{"formula": "Ge5Si11(010) slab", "sg": "P1", "case": "terminated by Ge over Si and Si and, on the other side, terminated by Ge over Si and Ge", "xc": "r²SCAN", "mean surface energy [J/m²]": 1.49, "mean tensile surface stress averaged over directions [N/m]": 1.6}